Simulation summary

[HSE06] Sr3CaSc3In4GaO16 (Pm): calculated minimum direct energy gap = 4.61 eV, calculated band gap in the presence of spin-orbit coupling = 4.50 eV